## Mo (Im-3m), cleavage through a sheet of Ir on Mo sites in the (100) plane, 2.52 Ir per nm² or 1 per 4 primitive cells of the plane, neutral cell, cut between atomic planes 1.58 Å apart
RPBE on rescaled r2SCAN geometries results
remark: not checked against measurements; may be of another magnetic state
change in work of separation per Ir solute atom vs. the undoped crystal, without surface relaxation: -1.44 eV
ideal cleavage strength (rigid separation, estimated at the opening where the r2SCAN stress peaks): 34.4 GPa
relative change in peak traction compared with the pure crystal, estimated at the r2SCAN peak opening: -7.4 %